- CaAu2Se2 [P-3m1, No. 164]: OFR2 calculated band gap 0.00 eV
- Cu2HgGeS2Se2 [C2, No. 5]: r²SCAN (remark: doubtful: the gap is so narrow that the bands may be crossed or inverted) calculated band gap 0.06 eV